Calculated properties

a Cs2ScCoBr6(10-10) slab (P-3m1) (13.1 Å film) was studied in LDA, where its ionization potential equals 3.25 eV.
Within HSE, the (100) surface of Pb6S5Te (C2/m) (10.4 Å film) is found to have an ionization potential of 4.38 eV.
Within GGA-PBEsol, a NaMg2InSe4(100) slab (I-42m) (12.5 Å film) is found to have an ionization potential of 5.55 eV.
Within HISS, tungsten-site indium (In_W) (6-fold site) in a sheet of WSTe (1 in 12) (remark: doubtful) is found to have an ionization potential of 5.40 eV.
Within PBEsol+D3(BJ), the (001) surface of SrH4N2 (I41/amd) (10.9 Å film) is found to have an ionization potential of 3.95 eV.
Within LDA, the (111) surface of Mg6Si2N (Fm-3m) (9.8 Å film) is found to have an ionization potential of 4.13 eV.
a MgMnCu2S4(100) slab (I-42m) (8.0 Å film) was studied in LDA, where its ionization potential equals 4.79 eV.
a CaAlAsO(11-20) slab (P63mc) (7.8 Å film) was studied in LDA, where its ionization potential equals 4.84 eV.